Simulation summary

formula & space group & system & theory & remark & principal ⁶⁹Ga hyperfine value (smallest in size) [MHz] & principal ⁶⁹Ga hyperfine value (middle in size) [MHz] & principal ⁶⁹Ga hyperfine value (largest in size) [MHz] \\
\hline
wurtzite GaN & - & gallium antisite on the nitrogen site, charge +2, spin 1, about C3v symmetry, nucleus: Ga with 3 N at 1.90 to 1.92 Å and 1 Ga at 2.37 Å, 2.37 Å from the atom with the most spin, mean of 3 alike & HSE06 & the isotropic part lacks core polarization & 78.5 & 79.4 & 176 \\
InGaZnO4 & P2/m & vacancy–tin complex (v_Ga–Sn_Ga), Ga and Zn ordered in rows, charge -1, spin 1/2, about C1 symmetry, nucleus: Ga with 5 O at 1.85 to 2.21 Å, 1.88 Å from the atom with the most spin & HSE06 & this charge is never the stable one; the isotropic part lacks core polarization & -90.0 & -91.5 & -93.2 \\